LAK on r2SCAN geometries run on amorphous InGaZnO4, metal with a share of the trapped electrons at an O vacancy (charge 0) (remark: such values missed their lab check; a learned potential made the glass; some sites may ionize in a larger cell; some sites include a lasting rearrangement of the glass) finished: site-averaged magnitude of the ⁶⁷Zn NMR quadrupolar coupling C_Q (23 such Zn sites) = 22.0 MHz, unsigned ⁶⁷Zn QCC (C_Q), min. over 23 Zn sites = 9.5 MHz, maximum magnitude of the ⁶⁷Zn quadrupolar coupling constant C_Q over 23 sites where that atom is Zn = 50.9 MHz, 1σ scatter of absolute ⁶⁷Zn C_Q values over 23 sites occupied by Zn = 10.6 MHz, size of the quadrupole coupling C_Q of ⁶⁷Zn (mean over the 3 sites where it's bonded to 2 O) = 38.8 MHz, size of the quadrupole coupling C_Q of ⁶⁷Zn (mean over the 17 sites where it's bonded to 3 O) = 20.7 MHz
HSE06 on r2SCAN geometries run on amorphous In-Ga-Zn oxide (In:Ga:Zn = 5:1:3), metal atom (of those within 4 Å) whose 1s level changes most at an O vacancy (charge +2) (remark: such values missed their lab check; a learned potential made the glass; most sites include a lasting rearrangement of the glass) finished: site-averaged magnitude of the ⁶⁷Zn NMR quadrupolar coupling C_Q (6 such Zn sites) = 46.6 MHz, unsigned ⁶⁷Zn QCC (C_Q), min. over 6 Zn sites = 19.2 MHz, maximum magnitude of the ⁶⁷Zn quadrupolar coupling constant C_Q over 6 sites where that atom is Zn = 56.5 MHz, 1σ scatter of absolute ⁶⁷Zn C_Q values over 6 sites occupied by Zn = 13.8 MHz
LAK on r2SCAN geometries run on a-In–Ga–Zn–O with cation ratio In:Ga:Zn = 2:1:2, nearest metal to an H on metal at interstitial H (charge -1) (remark: such values missed their lab check; a learned potential made the glass; some sites include a lasting rearrangement of the glass; most sites probably have a lower form) finished: site-averaged magnitude of the ⁶⁷Zn NMR quadrupolar coupling C_Q (9 such Zn sites) = 19.8 MHz, unsigned ⁶⁷Zn QCC (C_Q), min. over 9 Zn sites = 10.0 MHz, maximum magnitude of the ⁶⁷Zn quadrupolar coupling constant C_Q over 9 sites where that atom is Zn = 38.1 MHz, 1σ scatter of absolute ⁶⁷Zn C_Q values over 9 sites occupied by Zn = 7.7 MHz
LAK on r2SCAN geometries run on a-In–Ga–Zn–O with cation ratio In:Ga:Zn = 2:1:3, metal atom (of those within 4 Å) whose 1s level changes most at an O vacancy (charge +2) (remark: such values missed their lab check; a learned potential made the glass; some sites include a lasting rearrangement of the glass) finished: site-averaged magnitude of the ⁶⁷Zn NMR quadrupolar coupling C_Q (4 such Zn sites) = 36.1 MHz, unsigned ⁶⁷Zn QCC (C_Q), min. over 4 Zn sites = 17.5 MHz, maximum magnitude of the ⁶⁷Zn quadrupolar coupling constant C_Q over 4 sites where that atom is Zn = 56.7 MHz, 1σ scatter of absolute ⁶⁷Zn C_Q values over 4 sites occupied by Zn = 16.0 MHz
LAK on r2SCAN geometries run on a-In–Ga–Zn–O with cation ratio In:Ga:Zn = 1:3:2, metal with a share of the trapped electrons at an O vacancy holding one H (charge -1; with two electrons trapped on metals) (remark: such values missed their lab check; a learned potential made the glass; most sites may ionize in a larger cell; some sites include a lasting rearrangement of the glass; most sites are probably less stable than at charge +1) finished: site-averaged magnitude of the ⁶⁷Zn NMR quadrupolar coupling C_Q (5 such Zn sites) = 23.8 MHz, unsigned ⁶⁷Zn QCC (C_Q), min. over 5 Zn sites = 12.3 MHz, maximum magnitude of the ⁶⁷Zn quadrupolar coupling constant C_Q over 5 sites where that atom is Zn = 45.7 MHz, 1σ scatter of absolute ⁶⁷Zn C_Q values over 5 sites occupied by Zn = 13.6 MHz
DFT (r2SCAN) run on amorphous indium-zinc oxide (1:3 In:Zn), metal with a share of the trapped electrons at an O vacancy holding one H (charge -1; with two electrons trapped on metals) (remark: such values missed their lab check; a learned potential made the glass; most sites may ionize in a larger cell; some sites include a lasting rearrangement of the glass; most sites are probably less stable than at charge +1) finished: site-averaged magnitude of the ⁶⁷Zn NMR quadrupolar coupling C_Q (10 such Zn sites) = 27.8 MHz, unsigned ⁶⁷Zn QCC (C_Q), min. over 10 Zn sites = 14.5 MHz, maximum magnitude of the ⁶⁷Zn quadrupolar coupling constant C_Q over 10 sites where that atom is Zn = 44.2 MHz, 1σ scatter of absolute ⁶⁷Zn C_Q values over 10 sites occupied by Zn = 11.4 MHz, size of the quadrupole coupling C_Q of ⁶⁷Zn (mean over the 4 sites where it's bonded to 2 O) = 40.0 MHz, size of the quadrupole coupling C_Q of ⁶⁷Zn (mean over the 6 sites where it's bonded to 3 O) = 19.6 MHz
HSE06 on r2SCAN geometries run on a-In–Ga–Zn–O with cation ratio In:Ga:Zn = 1:1:2, nearest metal to an H on metal at an O vacancy holding two H (charge 0) (remark: such values missed their lab check; a learned potential made the glass; some sites include a lasting rearrangement of the glass) finished: site-averaged magnitude of the ⁶⁷Zn NMR quadrupolar coupling C_Q (4 such Zn sites) = 19.3 MHz, unsigned ⁶⁷Zn QCC (C_Q), min. over 4 Zn sites = 13.2 MHz, maximum magnitude of the ⁶⁷Zn quadrupolar coupling constant C_Q over 4 sites where that atom is Zn = 34.0 MHz, 1σ scatter of absolute ⁶⁷Zn C_Q values over 4 sites occupied by Zn = 9.9 MHz
HSE06 on r2SCAN geometries run on amorphous indium-zinc oxide (2:1 In:Zn), metal atom (of those within 4 Å) whose 1s level changes most at interstitial H (charge +1) (remark: such values missed their lab check; a learned potential made the glass; some sites include a lasting rearrangement of the glass) finished: site-averaged magnitude of the ⁶⁷Zn NMR quadrupolar coupling C_Q (4 such Zn sites) = 16.3 MHz, unsigned ⁶⁷Zn QCC (C_Q), min. over 4 Zn sites = 12.0 MHz, maximum magnitude of the ⁶⁷Zn quadrupolar coupling constant C_Q over 4 sites where that atom is Zn = 20.3 MHz, 1σ scatter of absolute ⁶⁷Zn C_Q values over 4 sites occupied by Zn = 3.4 MHz
DFT (r2SCAN) run on amorphous indium-zinc oxide (1:1 In:Zn), metal with a share of the trapped electrons at interstitial H (charge -1; with two electrons trapped on metals) (remark: such values missed their lab check; a learned potential made the glass; some sites may ionize in a larger cell; most sites include a lasting rearrangement of the glass; most sites are probably less stable than at charge +1) finished: site-averaged magnitude of the ⁶⁷Zn NMR quadrupolar coupling C_Q (6 such Zn sites) = 12.9 MHz, unsigned ⁶⁷Zn QCC (C_Q), min. over 6 Zn sites = 8.4 MHz, maximum magnitude of the ⁶⁷Zn quadrupolar coupling constant C_Q over 6 sites where that atom is Zn = 18.2 MHz, 1σ scatter of absolute ⁶⁷Zn C_Q values over 6 sites occupied by Zn = 3.7 MHz